KVCl2F2 [P4/mbm] by r2SCAN+U => calculated E_g^dir 1.57 eV
K2C2O5 (potassium pyrocarbonate) [Pmc21] by DFT-HSE06 => calculated E_g^dir 6.85 eV
CO2 (carbon dioxide) [I-42d] by DFT-PBE => calculated E_g^dir 8.13 eV
AgAuP3 [C2/m] by DFT-HSE06 => calculated E_g^dir 1.44 eV